{"compound": "WPt5Zn4", "space_group": "P4/mmm, no. 123", "method": "r2SCAN meta-GGA", "R(450 nm) [%]": 55, "R(550 nm) [%]": 62, "R(633 nm) [%]": 66, "R(650 nm) [%]": 66}
{"compound": "Mg3Ag4Ga2", "space_group": "C2/m, no. 12", "method": "r2SCAN meta-GGA", "R(450 nm) [%]": 74, "R(550 nm) [%]": 73, "R(633 nm) [%]": 71, "R(650 nm) [%]": 71}
{"compound": "Zr3RhAl3", "space_group": "Cmcm, no. 63", "method": "r2SCAN meta-GGA", "R(450 nm) [%]": 45, "R(550 nm) [%]": 51, "R(633 nm) [%]": 52, "R(650 nm) [%]": 53}
{"compound": "Fe2CoAl", "space_group": "P4mm, no. 99", "method": "r2SCAN meta-GGA", "R(450 nm) [%]": 55, "R(550 nm) [%]": 56, "R(633 nm) [%]": 56, "R(650 nm) [%]": 55}
{"compound": "La2Ni2Si", "space_group": "Immm, no. 71", "method": "r2SCAN meta-GGA", "R(450 nm) [%]": 53, "R(550 nm) [%]": 54, "R(633 nm) [%]": 56, "R(650 nm) [%]": 57}
{"compound": "ThInH", "space_group": "Cmcm, no. 63", "method": "r2SCAN meta-GGA", "R(450 nm) [%]": 53, "R(550 nm) [%]": 53, "R(633 nm) [%]": 54, "R(650 nm) [%]": 54}
{"compound": "BaAg4In", "space_group": "F-43m, no. 216", "method": "r2SCAN meta-GGA", "R(450 nm) [%]": 61, "R(550 nm) [%]": 71, "R(633 nm) [%]": 66, "R(650 nm) [%]": 65}
{"compound": "Ca2PdAg", "space_group": "P21/m, no. 11", "method": "r2SCAN meta-GGA", "R(450 nm) [%]": 49, "R(550 nm) [%]": 62, "R(633 nm) [%]": 66, "R(650 nm) [%]": 67}